Computed values

With r2SCAN, we obtain for a Ga atom (bonded to 5 O; 3.88 Å from the defect) at an O vacancy (charge 0; the missing O was bonded to 3 Ga; nearest metals Ga at 1.5 Å, Ga at 1.6 Å, Ga at 2.2 Å, Ga at 3.1 Å and Zn at 3.5 Å) in amorphous gallium-zinc oxide (5:1 Ga:Zn) (remark: such values missed their lab check; a learned potential made the glass) a ⁷¹Ga quadrupole coupling constant (C_Q) of -18.6 MHz and an asymmetry parameter of the nuclear quadrupole interaction of 0.49.